| compound | symmetry | system | theory | remark | lowest principal value of the force dipole tensor at defect charge q = 0 (positive when it dilates the crystal) [eV] | intermediate eigenvalue of the elastic dipole tensor in charge state 0 (positive for lattice expansion) [eV] | P1 in the 0 charge state (elastic dipole principal values ordered P1 ≥ P2 ≥ P3, positive for dilatation of the crystal) [eV] |
|---|---|---|---|---|---|---|---|
| monoclinic HfO₂ | #14 | H–N complex (Hᵢ–Nᵢ), in its lowest form at each charge | DD-r²SCAN | not checked against measurements | -0.1 | 4.7 | 11.0 |